Computed values

Q: What does r²SCAN give for RbCsSc2Te4 (space group P-6m2)?
A: The direction-averaged hole mass mh (harmonic mean) is 0.376 m_e.

Q: What does r2SCAN+rVV10 give for InCu3S2 (space group C2/m)?
A: The average electron effective mass is 0.36 m_e.